Mg4NiZn (I4/mcm) by DFT (r2SCAN) -> main component V_zz of the EFG tensor at Mg 1.71 ×10²¹ V/m², asymmetry parameter of the electric field gradient at Mg 0.82, Mg quadrupolar coupling magnitude 8.21 MHz, highest-frequency Mg NQR line 2.24 MHz, main component V_zz of the EFG tensor at Zn -4.97 ×10²¹ V/m², asymmetry parameter of the electric field gradient at Zn 0.00
Er5CoSb2 (Pnma) by r2SCAN+rVV10 -> net moment of the non-4f electrons 0.31 μB per formula unit, magnetization excluding 4f moments 0.018 T, Fermi-level spin polarization in percent (4f moments excluded) 27
CsKNp2O7 (P4/mmm) by DFT (r2SCAN) -> modulus of the Np atomic spin moment with SO coupling 0.90 Bohr magnetons
Ca2MgAg2 (P4/mbm) by DFT (r2SCAN) -> ω_p 5.07 eV, root-mean-square Fermi velocity 6.91 ×10⁵ m/s, product of resistivity and mean free path 14.5 ×10⁻¹⁶ Ω m², minimum unscreened plasma frequency 4.83 eV, largest principal plasma frequency 5.19 eV, ρ × λ (best axis) 14.0 ×10⁻¹⁶ Ω m²
Ba3SrPa2O9 (C2) by DFT (r2SCAN) -> average Ba Bader charge 1.58 e, average Sr Bader charge 1.59 e, average Pa Bader charge 2.88 e, average O Bader charge -1.34 e
Rb2Ag2F5 (P4/mmm) by hybrid DFT (HSE06) -> magnitude of the largest Ag magnetic moment within atomic spheres 0.32 Bohr magnetons
NaTa3N5 (Cmcm) by hybrid DFT (HSE06) -> calculated E_g 0.0 eV
Y4NiPt3 (Pm) by DFT (r2SCAN) -> volume-specific absorption cross-section σ_abs/V of a small sphere in H₂O (400–700 nm) 18 μm²/μm³, volume-specific absorption cross-section σ_abs/V of a small sphere in H₂O (700–1350 nm) 5.9 μm²/μm³
IrPd2Pt (P4mm) by DFT (r2SCAN) -> modulus of the Ir atomic spin moment with SO coupling 0.09 Bohr magnetons, modulus of the Pd atomic spin moment with SO coupling 0.05 Bohr magnetons, modulus of the Pt atomic spin moment with SO coupling 0.04 Bohr magnetons, total m_s (with SOC) 0.22 μB per formula unit
Ta6WRh (I4/mmm) by DFT (r2SCAN) -> D(E_F) with spin-orbit interaction 0.57 per eV per atom, spin-orbit-corrected cohesive energy E_coh 7.44 eV atom⁻¹
Pb3O4 (Pbam) by DFT (r2SCAN) -> band gap pressure coefficient -41.8 meV/GPa, calculated dE_g/d ln V 1.62 eV, calculated hydrostatic deformation potential of the lowest direct gap (dE/d ln V) -1.65 eV, bulk modulus 38.7 GPa
Y5PdIn2 (Pbam) by DFT (r2SCAN) -> ε″ (interband, 3 eV) 9.4, ε″ (interband, 5 eV) 6.7